Calculated properties

Calculations on H(i) in GaPoBr in P21/c, No. 14 with r2SCAN+rVV10 with HSE06 band edges yield a transition level above valence band (+1/-1) of 1.12 eV and a transition level below conduction band (+1/-1) of 1.07 eV.

Calculations on H(i) in La2MgZnTe5 in Cmc21, No. 36 with r2SCAN+rVV10 with HSE06 band edges yield a transition level above valence band (+1/-1) of 0.66 eV and a transition level below conduction band (+1/-1) of 0.71 eV.